Q: What does r2SCAN+rVV10 shifted to the HSE06 gap give for Rb6H2ICl3 (C2/m)?
A: The static refractive index n(0) is 1.59, the electronic part of the relative permittivity (εel) is 2.54, the n at 589 nm is 1.62, the Δn(λ → ∞) is 0.005, the refractive-index anisotropy at 589 nm is 0.006 and the V-number is 28.